monoclinic Ga2Al2N3P [Cm, no. 8], -1% uniaxial deformation along [001] / PET-OMat-S (machine-learned potential) / total energy per atom referenced to zero strain: 0.786 meV atom⁻¹ / stress along the uniaxial loading direction (positive for tension): -1.870 GPa
TlSe-type InGaTe2 [I4/mcm], -3% biaxial strain in the (100) plane / PBEsol / total energy per atom referenced to zero strain: 11.87 meV atom⁻¹ / average in-plane normal stress (+ tensile, − compressive): -2.232 GPa
CH8N4O4Te [P-1], +2% biaxial strain in the (100) plane / rVV10 / total energy per atom referenced to zero strain: 0.280 meV atom⁻¹ / average in-plane normal stress (+ tensile, − compressive): 0.182 GPa
orthorhombic MnFeCo3Ni3 [Cccm, no. 66], under biaxial strain of +2% in the (001) plane / MEAM (force field) / total energy per atom referenced to zero strain: 6.523 meV atom⁻¹ / average in-plane normal stress (+ tensile, − compressive): 4.533 GPa
V2Pd3 [I4/mmm], +1.5% uniaxial strain along [110] / PET-MAD-S 1.6 (machine-learned potential) / total energy per atom referenced to zero strain: 1.509 meV atom⁻¹ / stress along the uniaxial loading direction (positive for tension): 2.296 GPa
Y2C electride [R-3m], +3.38% shear strain between [11-20] and [0001] / PET-MAD-S 1.6 (machine-learned potential) / total energy per atom referenced to zero strain: 0.744 meV atom⁻¹ / shear stress τ: 0.348 GPa
orthorhombic MnB (manganese monoboride) [Cmcm, no. 63], under biaxial strain of +1.6% in the (010) plane / PET-OMat-S (machine-learned potential) / total energy per atom referenced to zero strain: 7.095 meV atom⁻¹ / average in-plane normal stress (+ tensile, − compressive): 7.917 GPa
triclinic ordered Sr0.25Ca1.75Ni [P1, no. 1], under biaxial strain of +1.5% in the (100) plane / MACE-MPA-0 (machine-learned potential) / total energy per atom referenced to zero strain: 1.793 meV atom⁻¹ / average in-plane normal stress (+ tensile, − compressive): 0.594 GPa
cubic Cs2KGaF6 [Fm-3m, no. 225], +1% uniaxial deformation along [001] / PET-OMat-S+D3(BJ) (machine-learned potential) / total energy per atom referenced to zero strain: 0.334 meV atom⁻¹ / stress along the uniaxial loading direction (positive for tension): 0.560 GPa
hexagonal CrS (chromium monosulfide) [P6_3/mmc, no. 194], under biaxial strain of -1.2% in the (0001) plane / MACE-MPA-0 (machine-learned potential) (remark: doubtful: it relaxed to a cell whose proportions differ from the given one's by over 8%) / total energy per atom referenced to zero strain: 2.520 meV atom⁻¹ / average in-plane normal stress (+ tensile, − compressive): -2.361 GPa
Fe2CrCSn [P4/mmm], -1% biaxial strain in the (001) plane / MACE-MPA-0 (machine-learned potential) / total energy per atom referenced to zero strain: 3.096 meV atom⁻¹ / average in-plane normal stress (+ tensile, − compressive): -4.273 GPa
TiSe [Pnma], -3.6% biaxial strain in the (001) plane / SevenNet-0 (machine-learned potential) / total energy per atom referenced to zero strain: 18.30 meV atom⁻¹ / average in-plane normal stress (+ tensile, − compressive): -4.673 GPa
orthorhombic AgIn5 [Cmmm, no. 65], under biaxial strain of -1.6% in the (100) plane / PET-OMat-S (machine-learned potential) (remark: doubtful: it relaxed to a cell whose proportions differ from the given one's by over 8%) / total energy per atom referenced to zero strain: 0.617 meV atom⁻¹ / average in-plane normal stress (+ tensile, − compressive): -0.033 GPa
TlSe-type InGaSe2 [I4/mcm], +3.6% biaxial strain in the (001) plane / optPBE-vdW / total energy per atom referenced to zero strain: 10.13 meV atom⁻¹ / average in-plane normal stress (+ tensile, − compressive): 1.619 GPa
FeSbSe [P21/c], +2.4% biaxial strain in the (001) plane, other dimensions held / PET-OMat-S (machine-learned potential) / total energy per atom referenced to zero strain: 19.91 meV atom⁻¹ / average in-plane normal stress (+ tensile, − compressive): 6.732 GPa
cubic HfSiO4 (hafnium orthosilicate) [F-43m, no. 216], +2.4% strain along [110], no Poisson relaxation / PBEsol / total energy per atom referenced to zero strain: 5.886 meV atom⁻¹ / stress along the uniaxial loading direction (positive for tension): 3.425 GPa